First-principles data

Na3PaZr2Se6 [P-1, #2] by r2SCAN => DOS at the Fermi level 0.24 per eV per atom
LaBi3Mn8O20 [Pm, #6] by r²SCAN+U => occupation n_5d per La atom 1.1, La 5d-band center vs. VBM (occupied states) -3.63 eV, occupation n_4f per La atom 0.2, La 4f-band center vs. VBM (occupied states) -2.58 eV, occupation n_6s per Bi atom 1.8, Bi 6s-band center vs. VBM (occupied states) -8.19 eV
Ba2Sn3Ge [Pmm2, #25] by r2SCAN => absorption cross section per unit volume of a small sphere in water from 400 to 700 nm 15 μm²/μm³, absorption cross section per unit volume of a small sphere in water from 700 to 1350 nm 10 μm²/μm³
Ca3AgO4 [Cmmm] by r2SCAN => hydrostatic pressure coefficient of the energy gap -3.6 meV/GPa, computed band gap volume deformation potential 0.40 eV, computed hydrostatic deformation potential of the lowest direct gap (dE/d ln V) -0.10 eV, logarithmic volume derivative of the magnetic moment 0.09, B 111 GPa
V6O5F19 [P1, #1] by r²SCAN+U+rVV10 => first-neighbor distance r(V–O) 1.59 Å, first-neighbor distance r(V–F) 1.73 Å
FeNiRuGe [F-43m, #216] by r2SCAN => absorption cross section per unit volume of a small sphere in water from 400 to 700 nm 11 μm²/μm³, absorption cross section per unit volume of a small sphere in water from 700 to 1350 nm 6.5 μm²/μm³
Zn2VWO6 [P21/c, #14] by r²SCAN+U => occupation n_3d per Zn atom 9.9, Zn 3d-band center vs. VBM (occupied states) -6.29 eV, occupation n_3d per V atom 3.1, V 3d-band center vs. VBM (occupied states) -2.32 eV, occupation n_5d per W atom 3.2, W 5d-band center vs. VBM (occupied states) -5.25 eV
Pt2CoGe [Fmmm, #69] by r2SCAN => Co-projected spin moment magnitude from a calculation with spin-orbit coupling 1.70 μB